Calculations on the (001) facet of BiLaSrBaO6 [P-1] (outermost layer O, subsurface BaSr, O and O, from the bulk band edges) with HSE06 yield an electron affinity χ of 1.56 eV.

With r2SCAN+rVV10, we obtain for a neutral vacancy on the Sc sublattice (V_Sc) in ScOBr [Pmmn] (Sc-rich) a formation energy E_f of 11.44 eV.

Calculations on a Cr-for-Sb substitution (Cr_Sb) in RbSbS2 [P-1] (site 2i at 0.28 0.99 0.59) with HSE06 (remark: further charges may be stable) yield a (+1/0) charge transition level above the VBM of 0.24 eV, a (+1/0) charge transition level below the CBM of 2.45 eV, a (0/−1) charge transition level above the VBM of 1.35 eV and a (0/−1) charge transition level below the CBM of 1.34 eV.

Calculations on a dilute Mn solute in NiCu7 [Fm-3m] with r2SCAN (remark: it replaces Cu; with a chemical potential of 0.0 eV for the replaced atom) yield a heat of solution ΔH_sol from the pure element of -0.20 eV.

With HSE06, we obtain for Li in an interstitial position complexed with a S-for-O substitution (Li_i–S_O) in m-HfO2 (remark: S_O–Li_i(+5) may not be converged; a level of S_O–Li_i may be missing) a (+5/+3) charge transition level above the VBM of 1.32 eV and a (+5/+3) charge transition level below the CBM of 4.36 eV.

Calculations on the (001) surface of SnGeTe2 [Pnma] (ending in Sn over Te, from the bulk band edges) with HSE06 yield an electron affinity χ of 3.97 eV.

With r2SCAN+rVV10, we obtain for a random alloy of WS0.75Se1.25 [P63/mmc] a ΔEf of -0.72 eV/atom.

With r2SCAN with HSE06 band edges, we obtain for C on P's site in Mg2SnSiP4 [I-4] a 0–0 transition energy for electron capture starting from charge state 0 of 1.85 eV, a reorganization energy for electron capture by the q = 0 defect of 0.14 eV, an avg. phonon energy (e⁻ capture at q = 0) of 40 meV, a Huang–Rhys factor S (lower bound, electron capture, q = 0) of 3.4, a classical barrier for nonradiative electron capture in the 0 charge state of 5.39 eV and a vertical emission energy for radiative electron capture by the 0 state of 1.71 eV.